{"formula": "clean Rh(100) surface after uptake of 3.5 N atoms/nm²", "case": "surface unit cell of 1.15 nm²", "xc": "r2SCAN+rVV10", "remark": "from a provisional projection; its electronic state is in doubt", "mean ICOHP of the intact back bonds to Rh before the modification (surface Rh bonded to 1 N of the added atoms) [eV]": -1.33, "mean ICOHP of the intact back bonds to Rh after the modification (surface Rh bonded to 1 N of the added atoms) [eV]": -1.14}